Simulation summary

Task: estimate the r2SCAN+rVV10 result for the (0001) surface of Na3InCl6 (space group P-31c) (ending in Na over 3 Cl, from the bulk band edges).
Answer: ionization potential 9.22 eV